DFT results

At the r2SCAN+rVV10 level, a Cl atom (bonded to Hf; accepting 2 H bonds from O) of intact adsorbed HfCl4 on hydroxylated monoclinic HfO2(-111), with 2.3 terminal OH, 2.3 bridging OH and 2.3 H2O per nm² (coverage 0.76 per nm²) (remark: a bond of the surface opens) shows a Cl-Hf bond distance of 2.43 angstrom, a shortest H-bond length H···A (accepted from O) of 2.12 angstrom and a vertical position with respect to the top non-H surface atom prior to adsorption of 0.9 angstrom.

According to r2SCAN+rVV10, a Cl atom (bonded to Hf, and to Si of the surface; one of 2 alike) of intact adsorbed HfCl4 on bare β-Si3N4(10-10) (coverage 0.76 per nm²) (remark: partly dissociated, with a bond stretched by over 18%; at best metastable, as a reacted form is lower) has a Cl-Hf bond distance of 2.77 angstrom, a length of the Cl-Si bond to the substrate of 2.13 angstrom and a vertical position with respect to the top non-H surface atom prior to adsorption of 2.5 angstrom.